Q: What does SOGGA give for ScTiHf$_2$Pd$_{12}$ in I4/mmm?
A: The near-Fermi-level density of states (DOS, window half-width ≈ 0.4 eV) is 0.193 states/eV per atom.